compound	space group	case	theory	remark	result
gas-phase abstraction by O from Cu(N,N'-dimethylacetamidinate), giving Cu(CH3NC(CH2)NCH3) + OH	-	Me-amd: N,N'-dimethylacetamidinate	ωB97X-D3(BJ)	-	entropy of activation along the spin-triplet route from free reactants at 298 K (1 bar standard state) -136.7 J/(mol K); zero-point energy contribution to the activation enthalpy relative to the separated reactants on the triplet pathway -12.0 kJ/mol
a free-standing (-111) film of 6 cation layers cut from monoclinic (P21/c) ZrO2	-	2×1 cell, bare, doped with 2 Y for Zr and 1 O vacancy per 89 Å² cell, dopants in the second cation layer	r2SCAN+rVV10	not checked against measurements; includes a move of the O vacancy to the surface	mean change on doping in the bond vectors of cation layer 1, counted from the face near the dopants 0.47 Å; mean change on doping in the bond vectors of cation layer 2, counted from the face near the dopants 0.27 Å; mean change on doping in the bond vectors of cation layer 3, counted from the face near the dopants 0.13 Å; mean change on doping in the bond vectors of cation layer 4, counted from the face near the dopants 0.07 Å; mean change on doping in the bond vectors of cation layer 5, counted from the face near the dopants 0.04 Å; mean change on doping in the bond vectors of cation layer 6, counted from the face near the dopants 0.03 Å
reaction Ru(CH2CHCH2)2(cod)* → Ru(CH2CHCH2)(CH2CHCH)(cod)* + H* on Ru(0001) precovered with 10.1 H per nm²	-	1.59 nm² cell, cod: 1,5-cyclooctadiene	harmonic transition-state theory on rev-vdW-DF2	this method missed its lab check on clean surfaces' barriers; the search may have missed a lower arrangement of the layer; the barrier may be too low, as DFT didn't follow the whole path; any barrier to entering the layer is left out; may be too fast, as any rise to the separated fragments isn't counted	log₁₀ of the reaction probability per gas-surface collision at 300 °C, without blocking by the layer 0.0
initially bare 4H-SiC(11-20) slab + 18.6 Cl nm⁻²	-	removal of one surface atom as SiCl4(g), surface area of 1.07 nm² per cell	HSE06//r2SCAN+rVV10	not checked against measurements; a rebuilt layer, which a real surface needn't reach; an upper bound	energy required for removal at the least strongly held site found, any ligands being taken from the surface -2.05 eV
cubic ordered AlSb0.75As0.25	P-43m	C in an interstitial position, ordered alloy	DD-RSH-CAM	a lower state may be missing; spin-orbit coupling matters here, and is left out; this method missed its lab check	trap level Et − Ev (+1/0) 0.35 eV; donor ionization energy (+1/0) 1.13 eV; acceptor ionization energy (0/-1) 0.88 eV; trap depth Ec − Et (0/-1) 0.59 eV; trap level Et − Ev (-1/-2) 1.14 eV; trap depth Ec − Et (-1/-2) 0.33 eV
Ga2O3 in the amorphous phase	-	H atom (neighbours Ga at 1.56 Å (which has 3 O); nearest O at 2.51 and 2.71 Å) at an O vacancy holding one H (charge 0; as H on metal; the missing O was bonded to 3 Ga; nearest metals Ga at 1.7 Å, Ga at 2.5 Å, Ga at 2.7 Å, Ga at 3.2 Å and Ga at 3.7 Å)	HSE06 on r2SCAN geometries	not checked against measurements; a learned potential made the glass; this form is never the stable one in HSE06	one-third of the trace of the ¹H hyperfine tensor 15.5 MHz; smallest-magnitude principal value of the ¹H hyperfine tensor 12.9 MHz; second-strongest principal hyperfine coupling to the hydrogen-1 nucleus 13.3 MHz; strongest principal hyperfine coupling to the hydrogen-1 nucleus 20.4 MHz
α-cristobalite SiO2(101) with 4.9 single silanols per nm²	-	reaction O-SbCl2* + H2O + H2O → O-SbCl(OH)* + HCl + H2O (co-reactant's ligand exchange; following O-H* + SbCl3 → O-SbCl2* + HCl; the grafted Sb is bonded to one O of the surface), 1.63 nm² cell	r2SCAN+rVV10	this method missed its lab check on barriers; the saddle may be that of another motion	barrier height referenced to the adsorbed state 0.64 eV; relative energy of the transition state (zero = separated reactants) -0.67 eV; reverse barrier from an intermediate 0.46 eV; overall kinetic barrier for reaction and desorption (largest cumulative climb between any state and a later one) 1.85 eV
SiBrCl3(ads) → SiBrCl2(ads) + Cl(ads) on HfSi(210) (Si termination, b < c < a setting)	-	-	harmonic transition-state theory on RPBE//rev-vdW-DF2	the reactant is unbound in this method, so this means little	log10 kf(200 °C) in s⁻¹ 6.7; log10 kf(300 °C) in s⁻¹ 7.7; log10 kf(400 °C) in s⁻¹ 8.4
gas-phase dissociation PtCl2(tmeda) → PtCl2 + tmeda	-	tmeda: tetramethylethylenediamine	r2SCAN-D4//ωB97X-D3(BJ)	not checked against measurements	BDE(0 K) 3.10 eV
InN (P63mc) with S on 1.39% of the N sites (4.5×10²⁰ cm⁻³)	-	periodic array of neutral dopants, at the undoped r2SCAN lattice, no spin-orbit coupling	TASK on r2SCAN geometries	not checked against measurements	doping-induced valence band edge shift (aligned at the host cores) -0.024 eV; remaining spectral weight at the top of the valence band 99 %; S share of the VB edge 0.2 %; host-core-aligned shift of the conduction band minimum (CBM) with doping -0.015 eV; Bloch character retained by the conduction band edge 99 %; percentage contribution of sulfur to the conduction band minimum (CBM) 0.5 %
Ge-O bond-breaking step in wet etching of GeO2 (modeled by the Ge(OH)3-OGe(OH)3 cluster) by liquid water	-	associative reaction in pure water with 2 more waters included explicitly, alternative to the lowest route found	LC-ωPBE-D3(BJ)/SMD//B3LYP-D4	this method missed its lab check	Gibbs free energy barrier at 25 °C (largest rise from the reactants or any preceding minimum) 63.3 kJ/mol
ZrO2 + 3.12 at.% Ba + 3.12 at.% Mo (cation basis), orthorhombic Pbca, antipolar	-	stress-free, Zr30BaMoO64 SQS supercell, one configuration	r2SCAN+rVV10	not checked against measurements	computed band gap (counting any defect levels) 1.8 eV